crystal, space group, system, functional, result
In2Po5, "C2/m, No. 12", "2D form, number of layers: 1", HSE06+D3, mean distance to the nearest neighbour 2.904 Å; height between the outermost atoms 4.307 Å; lattice constant a 4.452 Å; lattice constant b 17.07 Å
CdMgSSe, "Pmn21, No. 31", "(100) surface plane, 6.2 Å thin film", HSE06, mean distance to the nearest neighbour 2.459 Å; distance between the film's outermost nuclei 4.646 Å; shortest distance between two atoms 2.367 Å
ZnBa2, -, "(110) thin film, t ≈ 12 Å, outermost Ba atoms replaced with Sr", PBEsol, mean distance to the nearest neighbour 3.253 Å; height between the outermost atoms 8.347 Å; distance from a replaced site to the nearest atom of the rest of the film 3.238 Å
PdNi2Sn4, R-3m, "(0001) surface, 8.9 Å film", r2SCAN, mean distance to the nearest neighbour 2.595 Å; distance between the film's outermost nuclei 6.925 Å; shortest distance between two atoms 2.546 Å